First-principles data

Crystal & Symmetry & Case & Method & Remark & Result \\
\hline
beta-cesium sulfate & - & Cs vacancy (V_Cs), Wyckoff position 4c at (0.33, 0.25, 0.91) & r2SCAN with HSE06 band edges & further charges may be stable & (−/0) acceptor level above the valence band 1.59 eV; (−/0) acceptor level below the conduction band 5.43 eV \\
YSi3N5 & P2_12_12_1, orthorhombic & N self-interstitial (N_i) & DFT-HSE06 & - & (−/+) transition level above the valence band 2.35 eV; (−/+) transition level below the conduction band 2.80 eV; (3−/−) transition level above the valence band 3.01 eV; (3−/−) transition level below the conduction band 2.13 eV \\
Mg2Si2AsP3 & C2, monoclinic & As vacancy (V_As) & r2SCAN with HSE06 band edges & - & (−/0) acceptor level above the valence band 1.30 eV; (−/0) acceptor level below the conduction band 0.63 eV \\
Cd4TeSe2S & I-42m, tetragonal & F incorporated on the Se sublattice (F_Se) & DFT-HSE06 & - & (0/+) donor level above the valence band 1.54 eV; (0/+) donor level below the conduction band 0.02 eV \\
α-strontium metasilicate & - & Cl incorporated on the O sublattice (Cl_O), Wyck. 8f, x/a = 0.22, y/b = 0.41, z/c = 0.38 & r2SCAN with HSE06 band edges & - & (−/+) transition level above the valence band 4.50 eV; (−/+) transition level below the conduction band 1.92 eV \\
Ba3Y2O6 & I4/mmm & F on O's site, site 8g at 0 0.5 0.08 & DFT-HSE06 & further charges may be stable & (0/+) donor level above the valence band 3.74 eV; (0/+) donor level below the conduction band 0.24 eV \\
SrAs2O6 & P-31m & C on O's site & r2SCAN with HSE06 band edges & further charges may be stable & (0/+) donor level above the valence band 2.94 eV; (0/+) donor level below the conduction band 2.65 eV \\
magnesium imide (MgNH) & P6/m, hexagonal & N vacancy (V_N), Wyckoff position 6j (0.14, 0.63, 0) & DFT-HSE06 & further charges may be stable & (0/+) donor level above the valence band 3.39 eV; (0/+) donor level below the conduction band 0.12 eV \\
SrIn2O4 & Pnma & Sn on In's site, site 4c at 0.08 0.25 0.89 & DFT-HSE06 & further charges may be stable & (0/+) donor level above the valence band 3.46 eV; (0/+) donor level below the conduction band 0.02 eV \\
BaCa2MgSi2O8 & P-3 & interstitial H & DFT-HSE06 & - & (−/+) transition level above the valence band 4.62 eV; (−/+) transition level below the conduction band 2.31 eV \\
calcium copper zinc arsenide Ca3Cu2Zn2As4 & P-3m1, trigonal & As vacancy (V_As), Wyckoff 2d, x = 1/3, y = 2/3, z = 0.39 & r2SCAN with HSE06 band edges & further charges may be stable & (0/+) donor level above the valence band 0.21 eV; (0/+) donor level below the conduction band 0.46 eV; (−/0) acceptor level above the valence band 0.40 eV; (−/0) acceptor level below the conduction band 0.27 eV \\
alpha-gallium nitride & - & Ca incorporated on the Ga sublattice paired with Be incorporated on the Ga sublattice (Ca_Ga–Be_Ga) & DFT-HSE06 & the host may rearrange around Be_Ga–Ca_Ga(+1) & (0/+) donor level above the valence band 0.43 eV; (0/+) donor level below the conduction band 2.76 eV \\